DFT-HSE06 predicts that V_In with added H near the a-HfO$_2$/a-In$_3$GaZn$_2$O$_8$ interface (3.2 Å into the amorphous In3GaZn2O8 from interface 1) (remark: one site in one model; a metastable level; the glass itself may hold the carrier; this method missed its lab check) has a 0/-1 trap level above the valence band edge of amorphous In$_3$GaZn$_2$O$_8$ of 1.78 eV.
DFT-HSE06 gives an O vacancy with 2 N in place of 2 O beside it near the interface of amorphous Al2O3 on amorphous In3GaZn2O8 (0.4 Å into the amorphous Al2O3 from interface 1) (remark: one site in one model; the glass itself may hold the carrier; a broken-symmetry spin state; this method missed its lab check) a +2/+1 trap level above the valence band edge of amorphous In$_3$GaZn$_2$O$_8$ of 0.92 eV.